Simulation summary

According to PBEsol, an isolated sheet of SnHfTeSSe2 (remark: doubtful: it includes the strain energy of another functional's geometry) has a mixing energy relative to isostructural HfSnS2Se2 and HfSnTe2Se2 sheets of 6.907 meV/atom.